Calculated properties

the Pd(111) slab with a single Rh-for-Pd substitution at 4.5 Å depth was studied in rev-vdW-DF2, where its perpendicular height of rhodium measured from the outermost atoms of the clean surface equals -4.51 Å, its off-centre displacement of the rhodium atom equals 0.00 Å, its Rh–Pd nearest-neighbour distance equals 2.73 Å, its Bader net atomic charge Q(Rh) equals 0.11 e and its max. host atom displacement equals 0.03 Å.
An I atom (bonded to Hf; one of 4 alike) of intact adsorbed HfI4 on amorphous SiO2 (OSiMe3: 2.1 nm⁻², OH: 2.1 nm⁻²) (coverage = 0.69/nm2) was studied in PBEsol ΔSCF on r²SCAN+rVV10 geometries (remark: its lab check passed, but had no case like this; one small patch, and a learned potential made the glass; the surface is metastable, as it has a lower form), where its I 3d5/2 BE (vs. E_vac of the adsorbate-free surface, one-point calibration to experiment) equals 623.83 eV.
An In atom (with a share of the trapped electrons; neighbours O at 2.14, 2.15, 2.18 and 2.19 Å; nearest metal Ga at 2.68 Å; 1.75 Å from the defect) at an O vacancy (charge 0; the missing O was bonded to 1 In and 2 Ga; nearest metals Ga at 1.6 Å, In at 1.7 Å, Ga at 2.2 Å, Zn at 2.9 Å and In at 3.1 Å) in amorphous InGaZnO_x (In/Ga/Zn molar ratio 2/3/1) was studied in LAK ΔSCF on r²SCAN geometries (remark: not checked against measurements; a learned potential made the glass), where its EB(In 3d) − ⟨EB(In 3d, defect-free film)⟩ equals -0.24 eV.
Within r2SCAN meta-GGA, zirconium-site manganese in monoclinic ZrO2 (P21/c) (overall spin moment 4 μB when the defect charge is +1, 3 μB when it is 0) (remark: the spin is unsure; the host also self-traps holes; such energies were too low in their lab check) is found to have a vertical hole photoionization energy of the defect in charge state +1 of 0.83 eV.
An ordered monolayer of the phosphonic acid C11H23O3P (R-PO(OH)2 → RPO3H* + ½ H2, R = undec-10-enyl) on bare Ag(111) surface (molecular coverage 4.63 nm⁻², 1 per periodic cell) was studied in rev-vdW-DF2 (remark: this kind of calculation missed its lab check), where its adlayer thickness from the outermost atom of the uncoated surface to that of the adsorbates, disregarding hydrogen equals 14.4 Å.
Os on Si's site in beta-Si3N4 (P63/m) (charge +2, spin 1, about Cs symmetry, nucleus: Si with 4 N at 1.70 to 1.78 Å, 2.96 Å from the atom with the most spin) was studied in PBEsol on HSE06 geometries (remark: the ground state is unsure; the isotropic part lacks core polarization), where its ²⁹Si isotropic hyperfine coupling constant equals -15.4 MHz and its axial spin-dipolar term b of the ²⁹Si A-tensor (A∥ = a_iso + 2b) equals -1.39 MHz.
Hafnium-site platinum in ordered Hf0.5Zr0.5O2 (P21) (ordered alloy) was studied in r²SCAN with HSE06 band edges, where its highest thermodynamically stable charge state equals 2 e and its lowest stable charge state q equals -4 e.
A defect pair of gallium-site indium and a gallium vacancy defect in beta-Ga2O3 (charge -1, spin 1, on the Ga site with 4 O at a mean 1.84 Å and the Ga site with 6 O at a mean 2.00 Å, about Cs symmetry, nucleus: O with 2 Ga at 1.97 to 1.98 Å, 7.45 Å from the atom with the most spin) was studied in r²SCAN on HSE06 geometries, where its ¹⁷O quadrupolar coupling constant CQ equals -13.7 MHz and its Voronoi spin population of the atom equals 0.881 electrons.
Within LAK on r²SCAN geometries, an O atom (bonded to 1 In, 2 Ga and 1 Zn; 2.85 Å from the defect) at an O vacancy holding one H (charge +1; as H on metal; the missing O was bonded to 1 In, 1 Ga and 1 Zn; nearest metals Zn at 2.0 Å, Ga at 2.0 Å, In at 2.9 Å, Ga at 3.1 Å and Ga at 3.2 Å) in amorphous In-Ga-Zn oxide (In:Ga:Zn = 1:2:1) (remark: such values missed their lab check; a learned potential made the glass) is found to have a nuclear quadrupole coupling constant C_Q of ¹⁷O of 2.40 MHz.
Within LAK with a full core hole on r²SCAN geometries, an O atom (neighbours Ga at 1.88 Å (which has 4 O), Zn at 1.95 Å (4 O), In at 2.16 Å (6 O)) in amorphous InGaZnO_x (In/Ga/Zn molar ratio 1/1/4) (pristine, quenched model 6, 1 eV broadening, energies calibrated against the measured ZnO peak) (remark: such values missed their lab check; a learned potential made the glass) is found to have an oxygen K-edge XAS onset (0.25 Mb cross-section threshold) of 531.82 eV, a spectral centroid Ec of the oxygen K-edge absorption in the range 528 to 548 eV of 538.42 eV, a X-ray absorption peak energy Ep (O K edge, 1st of 2 peaks) of 533.5 eV and an E_peak (O K-edge XAS, 2nd of 2 peaks) of 538.1 eV.
Within ωB97M-V/SMD//B3LYP-D4, the aqueous cleavage of the Zn-O bond of Zn(OH)(H2O)2-OIn(OH)2(H2O) (a cluster model of an oxide of In, Ga, Zn or Sn, such as IGZO or ITO) by HF2⁻ (3 further explicit waters, etchant at 1 mol/L, a path on which the metal first binds the new group) (remark: this method missed its lab check; includes the metal's uptake of water; the metal may hold too few waters; forms with a further bridge, which can be much lower, were left out) is found to have a G_rel of the 1st TS (forming Zn–F bond, 25 °C, zero at separated reactants) of -8.8 kJ mol⁻¹, a Gibbs free energy of the intermediate (bond intact, new non-water ligand on the metal) relative to the separated reactants at 25 °C of -38.9 kJ mol⁻¹, a ΔG_TS2 relative to the free reactants (Zn-O breaking, T = 25 °C) of -12.8 kJ mol⁻¹ and a relative free energy of the product complex (PC) at 25 °C, with the sum of the isolated reactants set to zero of -25.6 kJ mol⁻¹.
The added Zr atom (originally bonded to 6 F) carrying 2 OiPr (the surface has 2 F fewer) on β-ZrF4(100) with one added ZrF4 unit (1.54 nm² cell) was studied in r²SCAN+rVV10 (remark: a state may be metastable), where its Zr Bader charge equals 2.76 e, its total Bader charge on the ligands equals -1.06 e, its outward relaxation of the Zr atom equals 0.02 Å, its shortest bond length between the Zr atom and the surface equals 2.11 Å and its number of surface bonds retained by the Zr atom equals 3.
gaseous SnEtCl3 (name: trichloro(ethyl)tin) was studied in G0W0@ωB97X-D3(BJ)//ωB97X-D3(BJ) (remark: not checked against measurements), where its binding energy of occupied level 2, counted from the highest, with levels of like energy grouped equals 11.8 eV, its binding energy of occupied level 3, counted from the highest, with levels of like energy grouped equals 12.2 eV, its binding energy of occupied level 4, counted from the highest, with levels of like energy grouped equals 12.9 eV, its binding energy of occupied level 5, counted from the highest, with levels of like energy grouped equals 13.5 eV, its binding energy of occupied level 6, counted from the highest, with levels of like energy grouped equals 13.5 eV and its binding energy of occupied level 7, counted from the highest, with levels of like energy grouped equals 13.8 eV.
the reaction MoBr4* + H* → MoBr3* + HBr* on Si-terminated Mo5Si3(110) was studied in r²SCAN+rVV10//rev-vdW-DF2 (remark: the same calculation in rev-vdW-DF2 missed its lab check; the path's real top is probably higher; only an estimate, as no saddle converged), where its reaction barrier referenced to the separately adsorbed reactants equals 2.73 eV.
gaseous SrCp2 (name: bis(cyclopentadienyl)strontium) was studied in binary-encounter-Bethe (BEB) theory on G0W0 levels//ωB97X-D3(BJ) (remark: this method missed its lab check), where its maximum total electron ionization cross section σ_max equals 28.5 Å².
A C atom (bonded to H and 2 O) of intact adsorbed HCOOH on amorphous HfO2 bearing 6.7 fluorine atoms per square nanometer (coverage = 0.84/nm2) was studied in r²SCAN on r²SCAN+rVV10 geometries (remark: one small patch, and a learned potential made the glass; the surface is metastable, as it has a lower form; at best metastable, as a reacted form is lower; a bond of the surface opens; less sure, as electrons probably drifted into a level that the hole pulls down), where its atoms-in-molecules (AIM) charge on C with the core vacancy present and its charge counted equals 0.48 e and its gain in QTAIM electron population of the adsorbate due to the core hole (exaggerates the charge transfer) equals 0.46.
Within LAK on r²SCAN geometries, a Ga atom (bonded to 5 O at 1.85 to 2.00 Å) in amorphous In-Ga-Zn oxide (In:Ga:Zn = 1:4:1) (defect-free, quenched sample 4) (remark: such values missed their lab check; a learned potential made the glass) is found to have a quadrupole interaction constant C_Q of the ⁷¹Ga nucleus of -7.7 MHz.
A Zn atom (with a share of the trapped electrons; neighbours O at 1.92, 1.96 and 2.11 Å; nearest metal Ga at 2.42 Å; 2.41 Å from the defect) at interstitial H (charge -1; as a hydroxyl; nearest metals Zn at 2.4 Å, Zn at 2.5 Å, Ga at 2.6 Å, Ga at 2.7 Å and Zn at 2.7 Å) in amorphous Ga-Zn oxide (Ga:Zn = 1:1) was studied in r2SCAN meta-GGA (remark: a learned potential made the glass; metals trap two of the electrons; includes a lasting rearrangement of the glass), where its gain ΔNs in sphere-integrated s-state occupation, referenced to the same atom in the defect-free system equals 0.09.
A defect pair of yttrium-site zirconium and the oxygen self-interstitial in C-type Y2O3 (ground-state structure at each charge state q) was studied in HSE06 hybrid DFT (remark: not checked against measurements), where its lowest of the three principal elastic dipole components, charge -1, Fermi level pinned to the VBM (positive = lattice dilation) equals -2.1 eV, its intermediate principal value of the elastic dipole tensor (positive = expansive) for charge state -1, Fermi level at the VBM equals 1.3 eV and its most positive principal value of the elastic dipole tensor for charge state -1, Fermi level pinned at the VBM (positive for an expansive defect) equals 3.4 eV.
An O atom (bonded to 3 In and 1 Ga at 2.05 to 2.25 Å) in amorphous In-Ga oxide (In:Ga = 2:1) (defect-free, quenched sample 8) was studied in LAK on r²SCAN geometries (remark: such values missed their lab check; a learned potential made the glass), where its nuclear quadrupole coupling constant C_Q of ¹⁷O equals -3.09 MHz.
Within HSE06 hybrid DFT, P on Si's site next to a vacancy of Si in 4H-SiC (P63mc) (in its lowest form at each charge) (remark: the spin is unsure; not checked against measurements) is found to have a formation energy change ΔE_form of the defect in charge state 0 for a -1.5% hydrostatic change in cell volume of -13 meV, a formation energy change ΔE_form of the defect in charge state 0 for a +1.5% hydrostatic change in cell volume of -1 meV, a strain-induced shift in formation energy under -2% in-plane biaxial strain on (001), charge state q = 0 of -111 meV, a strain-induced shift in formation energy under +2% in-plane biaxial strain on (001), charge state q = 0 of -43 meV, a change in defect formation energy at -1% strain under uniaxial stress along [100] for charge state 0, most favorable orientation of -17 meV and a change in defect formation energy at +1% strain under uniaxial stress along [100] for charge state 0, most favorable orientation of -7 meV.
Within rev-vdW-DF2 on r²SCAN+rVV10 geometries, the reaction S-S + HBr → S-Br + H-S of one molecule with one S-S bond in GeS2 with an amorphous structure (search over bonds of this kind, lowest result) (remark: the same calculation in r2SCAN+rVV10 missed its lab check on reaction energies; a learned potential made the glass) is found to have an overall reaction energy from the free gas molecule and guest-free glass to the product (negative if downhill) of -0.61 eV.
C segregant at the N-terminated Ir(111)/WC-type TaN(0001) coincidence interface (1 solute per 1.02 nm², 16:13 surface unit cell match, twist angle 13.9°, TaN strain 2.7% and 2.7%) was studied in r2SCAN meta-GGA (remark: not checked against measurements; an idealized interface, with no sites tried inside the TaN; the fracture surfaces are metastable), where its free-surface segregation energy (interstitial, bulk Ir reference, solute on the TaN fracture face, negative = binding) equals -1.29 eV.
Within RPBE//rev-vdW-DF2, the reaction SiCl4* → SiCl3* + Cl* on Si-terminated IrSi(011) (axes b < a < c) precovered with 5.1 F per nm² (surface cell area 1.57 nm²) (remark: the barrier may be too high, as the path starts above the reactants' lowest state; the surface itself rearranges; the layer rearranges into a higher form than its reference, and a lower one may exist) is found to have a transition-state energy referenced to the vapor-phase reactant of 3.02 eV and a ΔΔE_TS (covered − clean, each vs. gas phase) of 1.64 eV.
Within r²SCAN+rVV10//rev-vdW-DF2, the elementary step SiH4* → SiH3* + H* on RuSi(110) (CsCl structure, Ru/Si termination) precovered with 13.4 O nm⁻² (surface cell area 0.97 nm²) (remark: the same calculation in rev-vdW-DF2 missed its lab check on clean surfaces' barriers; the layer has a lower arrangement that the search missed; the surface itself rearranges; counts from the reactant's rearranged layer; the top may be too high, as its layer is in a higher form than the reactant's; may include a further rebuilding of the surface; DFT didn't follow the whole path; an earlier saddle may be higher) is found to have a transition-state energy referenced to the vapor-phase reactant of 0.01 eV.
Within r2SCAN meta-GGA, an O atom (bonded to 1 In, 1 Ga and 2 Zn; 3.80 Å from the defect) at an O vacancy with one H 2.9 Å away (charge -1; as H on metal; the missing O was bonded to 1 Ga and 2 Zn; the metals nearest to the vacant site are Ga at 1.5 Å, Zn at 1.7 Å, Zn at 1.8 Å, Zn at 2.7 Å and Ga at 3.3 Å) in amorphous InGaZnO_x (In/Ga/Zn molar ratio 1/3/6) (remark: such values missed their lab check; a learned potential made the glass; metals trap two of the electrons, and in HSE06 such forms are almost never as stable as charge +1; the sign means little, as η is near 1) is found to have a nuclear quadrupole coupling constant C_Q of ¹⁷O of 2.83 MHz and an EFG asymmetry parameter η of 0.95.
the W adatom on Si-terminated tetragonal WSi2(112) at an initial O coverage of 14.5 nm⁻² (surface cell area 1.24 nm²) was studied in rev-vdW-DF2 (remark: the surface itself rearranges; the layer rearranges into a higher form than its reference, and a lower one may exist; an adsorbed state may be short-lived; the layer has a lower arrangement that the search missed; may include a further rebuilding of the surface), where its Bader charge on the adsorbate (net) equals 0.69 e, its work function change upon adsorption, ΔΦ equals -0.18 eV and its highest adsorbate normal-mode frequency (harmonic approximation) equals 210 cm-1.
Within rev-vdW-DF2, cyclo[CCH2CHCHCHCH2CH2CH] adsorbed on Al/Cu-terminated θ-CuAl2(101) is found to have a Bader charge on the adsorbate (net) of -1.38 e, a work-function difference between the surface with and without the adsorbate, one adsorbate per 1.41 nm² of -0.49 eV and a highest adsorbate normal-mode frequency (harmonic approximation) of 3020 cm-1.
A Ga atom (neighbours O at 1.84, 1.86 and 1.87 Å; H at 1.66 Å; nearest metal Zn at 2.71 Å; 1.66 Å from the defect) at an O vacancy holding one H (charge +1; as H on metal; the missing O was bonded to 1 Ga and 2 Zn; nearest metals Ga at 1.7 Å, Zn at 1.9 Å, Zn at 3.3 Å, Zn at 3.3 Å and Ga at 3.3 Å) in Ga-Zn-O in the amorphous phase (Ga:Zn at. ratio 1:2) was studied in HSE06 on r²SCAN geometries (remark: such values missed their lab check; a learned potential made the glass), where its quadrupole interaction constant C_Q of the ⁷¹Ga nucleus equals -17.2 MHz and its EFG asymmetry parameter η equals 0.82.
The reaction O-H* + WCl6 → O-WCl5* + HCl (first ligand exchange) on hydroxylated α-Al2O3(0001), with 15.3 bridging OH per nm² (1.37 nm² cell) was studied in RPBE//r²SCAN+rVV10 (remark: r2SCAN+rVV10 missed its lab check on barriers; a higher saddle may lie on the way; other bonds change too; the saddle covers only a later part of the step; the saddle covers only part of the step), where its ΔE‡_rev (adsorbed products → TS) equals 0.71 eV.
the gas-phase dissociative electron attachment e⁻ + AlCl2(OPh) → AlCl(OPh)⁻ + Cl was studied in CCSD(T)//ωB97X-D3(BJ) (remark: not checked against measurements), where its Eth (thermochemical, 0 K) equals 2.71 eV.
Within HSE06 hybrid DFT, a defect pair of magnesium-site boron and magnesium-site titanium in B1 MgO (charge -1, spin 1, about Cs symmetry, nucleus: Mg with 6 O at 1.96 to 2.14 Å, 6.64 Å from the atom with the most spin) (remark: the isotropic part lacks core polarization) is found to have an isotropic HFCC of magnesium-25 of -1.30 MHz and an anisotropic ²⁵Mg hyperfine coupling constant b (A∥ = a + 2b) of -0.10 MHz.